Sn₄Ge₃ (space group P1, No. 1), neutral germanium monovacancy (site 1 of 6), calculated in a cell of 28 atoms
functional: DFT-LDA
remark: doubtful: a label or description may not fit the structure that was computed
density of states within about 0.4 eV of the Fermi energy: 0.256 states/eV per atom

CaSO4 (space group P6422)
functional: r2SCAN+rVV10
calculated largest spacing between adjacent energy levels near the Fermi level: 6.426 eV
calculated gap between the highest occupied and lowest unoccupied levels: 6.426 eV